Calculated properties

theta-Al2O3, nearest-neighbor Va_O–Va_O pair, charge +1, spin 1/2, on the O site with 3 Al at a mean 1.83 Å and the O site with 3 Al at a mean 1.79 Å, about C1 symmetry, nucleus: O with 3 Al at 1.76 to 1.88 Å, 1.78 Å from the atom with the most spin by HSE06 (remark: this charge is never the stable one) => isotropic hyperfine interaction with the oxygen-17 nucleus -12.3 MHz, anisotropic ¹⁷O hyperfine coupling constant b (A∥ = a + 2b) -4.17 MHz, e²qQ/h for ¹⁷O 4.16 MHz, ηQ 0.17, integrated spin magnetization in the atom's Voronoi volume 0.028 electrons, s-orbital spin population in the atom's PAW sphere 0.002 electrons